First-principles data

## In₂AlSb₂As (No. 156), cadmium-for-indium substitution (Cd_In) (next to 3 As and 1 Sb), doped with 25% cadmium
PBE+D3(BJ) results
remark: doubtful
net spin moment of the cell: 0.000 μB
largest spin moment on one atom: 0.000 μB

## VPd₃Ni₂SiGe₂ (No. 6)
SevenNet-l3i5 (machine-learned potential) results
shear modulus (Hill average): 39.75 GPa
Young's modulus (Hill average): 110.9 GPa
highest zone-centre vibration of the computed cell: 338.1 cm⁻¹
energy of mixing from VPd3Ni2Si3 and VPd3Ni2Ge3 in the Amm2 structure: -3.093 meV/atom
Poisson's ratio (Hill average): 0.395
longitudinal speed of sound in a polycrystal: 5.109 km/s

## KSr₂AsI₂ (No. 187), (11-20) face, thickness t = 9.0 Å
DFT-PBEsol results
ionization energy: 3.22 eV

## SnPbTe₂ (No. 123)
hybrid DFT (HSE06) results
remark: doubtful: it includes the strain energy of another functional's geometry
energy of mixing from SnTe and PbTe in the Fm-3m structure: 6.904 meV/atom

## Ni3Cu2Ag3Sn4 (P2/m)
DFT-PBE results
density: 8.613 g/cm³
mean distance to the nearest neighbour: 2.610 Å
lattice constant a: 6.830 Å
lattice constant b: 4.084 Å
lattice constant c: 7.805 Å
β of the conventional cell: 102.7 °

## Ge3SSeTe (Cm), (010) surface, 4.0 Å film
LAK results
remark: doubtful: it includes the strain energy of another functional's geometry
surface energy: 0.13 J/m2

## hexagonal diamond silicon (No. 194), (10-10) face, 13.3-Å-thick slab passivated with hydrogen
DFT (LDA) results
electron affinity: 3.77 eV

## ordered Zr₀.₅Ti₀.₅O₂ (No. 31), (100) face, thickness t = 7.8 Å
DFT-PBEsol results
electron affinity: 3.55 eV

## chalcopyrite CuInS2 (I-42d)
DFT (r2SCAN) results
calculated smallest direct gap: 0.387 eV
expt.: band gap 1.5 eV (chalcopyrite, 298 K)

## SiGe (Amm2), (010) surface, 13.9 Å film, hydrogen-capped
DFT (LDA) results
remark: doubtful: it includes the strain energy of another functional's geometry
surface energy relative to the bulk and H2 molecules: 0.188 J/m²

## HfMoZrTiO8 (P2)
PET-OMat-S (machine-learned potential) results
volume: 13.5 Å³/atom

## IrCoAl₂ (No. 123), (110) face, thickness t = 8.3 Å
DFT-PBEsol results
net moment: 0.00 μB/atom